With DD-PBE0 on r2SCAN geometries, we obtain for an extra Co atom in silicon-rich hydrogenated amorphous silicon nitride (SiN:H) with 13% H (charge 0, mean over cells' lowest sites) (remark: not checked against measurements; the glass is a bond-switching model; the glass settled further in some cells) a solution energy relative to a free cobalt atom of -2.31 eV. Calculations on C bound to the V vacancy in V2N (P-31m, No. 162) (6 V around C, host N atoms off their lattice positions, vacancy creation counted, references diamond and pure V) with r2SCAN (remark: not checked against measurements; a site further from the vacancy may bind it more) yield a dissolution energy neglecting zero-point vibrations of 2.64 eV. With r2SCAN, we obtain for interstitial In in amorphous Ru50Zr50 (initially placed in the largest voids and relaxed, averaged over sites) (remark: not checked against measurements; a learned potential made the glass) an insertion energy relative to bulk In of 0.00 eV. Calculations on F bound to the C vacancy in TiC (Fm-3m, No. 225) (F adjacent to 6 Ti, relative to the defect-free crystal and gas-phase F2, pure C as reservoir for the removed C) with r2SCAN+rVV10 on rescaled r2SCAN geometries (remark: not checked against measurements) yield a dissolution energy neglecting zero-point vibrations of -3.83 eV and a zero-point-corrected dissolution energy (zero-point term from r²SCAN) of -3.81 eV. With rev-vdW-DF2 on r2SCAN+rVV10 geometries, we obtain for one Ar atom in LaAlO3 (amorphous) (most favorable site in one cell, center to nearest glass atom 2.52 Å before insertion, shortest contact after insertion 2.73 Å for Ar–O) (remark: not checked against measurements; a learned potential made the glass) a solution energy (relative to the free gas, negative if bound) of 0.92 eV. Calculations on Cl trapped at a vacancy of Si in ZrSi2 (Cmcm) (the lowest of the inequivalent Si sites, Cl next to 10 Si and 4 Zr, including the vacancy's formation, Cl taken from HCl with release of H2, removed Si referred to the pure element) with r2SCAN+rVV10 on rescaled r2SCAN geometries (remark: not checked against measurements) yield a dissolution energy neglecting zero-point vibrations of 1.93 eV and a zero-point-corrected dissolution energy (zero-point term from r²SCAN) of 1.91 eV. With RPBE on r2SCAN geometries, we obtain for the Sb_{Rh} defect in RhAl (Pm-3m, No. 221) (remark: not checked against measurements; may not be converged with the cell's size) a defect formation energy of dissolved Sb, chemical potentials fixed by bulk Sb and bulk Rh of 5.11 eV. Calculations on the Si_{Nb} defect in Nb4N3 (I4/mmm, No. 139) (lowest-energy inequivalent site) with PBEsol on r2SCAN geometries (remark: not checked against measurements) yield a defect formation energy of dissolved Si, chemical potentials fixed by bulk Si and bulk Nb of 2.88 eV.